| Formula | Case | Functional | Remark | Result |
|---|---|---|---|---|
| thermal ALD of Al3Ta on Al-terminated Al3Ta(110) from Ta((CH3)3CN)(N(CH3)2)3, then AlCl3, then H2 | doses: 10 Pa for 2 s then 100 Pa for 10 s then 100 Pa for 10 s, with 5 s purges | a mean-field microkinetic model on r²SCAN+rVV10//rev-vdW-DF2 (worse than guessing on published processes) | this model missed its lab check; growth from the precursor alone may be false; the model has no sink for the precursor's carbon, so any that stays limits growth; some by-products' volatility is assumed; saturation is unsure, as dense layers rebuild the surface; no growth of Al3Ta, with solid AlN favoured; that may be false, as this functional puts deposition too far uphill | net Al growth per cycle at 200 °C 0.00 atoms/nm²; net Ta growth per cycle at 200 °C 0.00 atoms/nm² |
| thermal ALD of CuAl on Al/Cu-terminated η2-CuAl(001) (axes b < c < a) from [CuI]3, then Al(CH3)3 | doses: 10 Pa for 2 s then 100 Pa for 10 s, with 5 s purges | a mean-field microkinetic model on optB88-vdW//rev-vdW-DF2 (worse than guessing on published processes) | this model missed its lab check; growth may be false or begin too cold, as the functionals may put it too far downhill; growth from the precursor alone may be false; saturation is unsure, as dense layers rebuild the surface; no growth of CuAl, with solid C favoured; not yet steady; a gap in growth may be false, as a full layer can jam in the model | net Al growth per cycle at 300 °C 0.010 atoms/nm²; net Cu growth per cycle at 300 °C 0.00 atoms/nm² |
| thermal ALD of RuAl on Al/Ru-terminated RuAl(110) from Ru(dmbd)(CO)3, then Al(C2H5)3 | doses: 10 Pa for 2 s then 100 Pa for 10 s, with 5 s purges, dmbd: 2,3-dimethylbutadiene | a mean-field microkinetic model on rev-vdW-DF2 (worse than guessing on published processes) | this model missed its lab check; the model has no sink for the precursor's carbon, so any that stays limits growth; no growth of RuAl, with solid C favoured; that may be false, as this functional puts deposition too far uphill; the co-reactant alone keeps depositing its own metal; not yet steady | net Al growth per cycle at 300 °C 0.035 atoms/nm²; net Ru growth per cycle at 300 °C 0.00 atoms/nm² |
| thermal ALD of Ni2Al3 on Al-terminated Ni2Al3(10-11) from Ni(tmeda)Cl2, then AlH(CH3)2 | doses: 10 Pa for 2 s then 100 Pa for 10 s, with 5 s purges, tmeda: tetramethylethylenediamine | a mean-field microkinetic model on RPBE//rev-vdW-DF2 (worse than guessing on published processes) | this model missed its lab check; the precursor already loosens a ligand as it lands; the model has no sink for the precursor's carbon, so any that stays limits growth; the precursor may be bound too weakly, as this method favours another spin; the cycles deposit an excess of the co-reactant's metal, off the film's composition; the co-reactant alone keeps depositing its own metal | net Al growth per cycle at 100 °C 1300 atoms/nm²; net Ni growth per cycle at 100 °C 2.5 atoms/nm² |
| thermal ALD of CuAl2 on Al-terminated θ-CuAl2(001) from Cu(hfac)2, then Al(CH3)3 | doses: 10 Pa for 2 s then 100 Pa for 10 s, with 5 s purges, hfac: hexafluoroacetylacetonate | a mean-field microkinetic model on optB88-vdW//rev-vdW-DF2 (worse than guessing on published processes) | this model missed its lab check; the precursor already loosens a ligand as it lands; the model has no sink for the precursor's carbon, so any that stays limits growth; saturation is unsure, as dense layers rebuild the surface; no growth of CuAl2, with solid C favoured; that may be false, as this functional puts deposition too far uphill; the co-reactant alone keeps depositing its own metal; not yet steady | net Al growth per cycle at 400 °C 0.065 atoms/nm²; net Cu growth per cycle at 400 °C 0.0096 atoms/nm² |
| thermal ALD of CoAl on Al/Co-terminated CoAl(110) from Co(iPr-amd)2, then AlH(CH3)2 | doses: 10 Pa for 2 s then 100 Pa for 10 s, with 5 s purges, iPr-amd: N,N'-diisopropylacetamidinate | a mean-field microkinetic model on optB88-vdW//rev-vdW-DF2 (worse than guessing on published processes) | this model missed its lab check; the precursor already loosens a ligand as it lands; the model has no sink for the precursor's carbon, so any that stays limits growth; the cycles deposit an excess of the co-reactant's metal, with solid C favoured | net Al growth per cycle at 400 °C 1.0 atoms/nm²; net Co growth per cycle at 400 °C 0.00 atoms/nm² |
| thermal ALD recipe for NiAl that doses Ni(CO)4, Al(N(CH3)2)3 and H2 in that order onto the Al-terminated NiAl(100) substrate | doses: 10 Pa for 2 s then 100 Pa for 10 s then 100 Pa for 10 s, with 5 s purges | a mean-field microkinetic model on r²SCAN+rVV10//rev-vdW-DF2 (worse than guessing on published processes) | this model missed its lab check; growth from the precursor alone may be false; the model has no sink for the precursor's carbon, so any that stays limits growth; saturation is unsure, as dense layers rebuild the surface; no growth of NiAl, with solid C favoured; that may be false, as this functional puts deposition too far uphill | net Al growth per cycle at 100 °C 0.00 atoms/nm²; net Ni growth per cycle at 100 °C 0.00 atoms/nm² |
| thermal ALD of Al3Ti on Al-terminated Al3Ti(110) from Ti(CH3)Cl3, then Al(CH3)2Cl, then H2 | doses: 10 Pa for 2 s then 100 Pa for 10 s then 100 Pa for 10 s, with 5 s purges | a mean-field microkinetic model on RPBE//rev-vdW-DF2 (worse than guessing on published processes) | this model missed its lab check; growth from the precursor alone may be false; the model has no sink for the precursor's carbon, so any that stays limits growth; saturation is unsure, as dense layers rebuild the surface; no growth of Al3Ti, with solid TiC favoured; that may be false, as this functional puts deposition too far uphill; the precursor alone deposits more if its residues can form a compound | net Al growth per cycle at 200 °C 0.14 atoms/nm²; net Ti growth per cycle at 200 °C 0.14 atoms/nm² |